DFT results

CoO3Y (R-3c, rhombohedral); DFT (LDA) (remark: doubtful); computed VBM–CBM gap: 0.20 eV
B20 CoSi, -2% uniaxial strain along [001]; PET-OMat-S (machine-learned potential); strain energy per atom: 4.057 meV/atom; uniaxial tensile stress (negative in compression): -6.145 GPa
Cu2Pt (P-3m1, trigonal); PET-OMAD-S (machine-learned potential); atomic volume: 12.8 A^3/atom
Ta4MoS10, sheet, +0.8% biaxial strain in its plane; DFT (LDA); computed VBM–CBM gap: 0.00 eV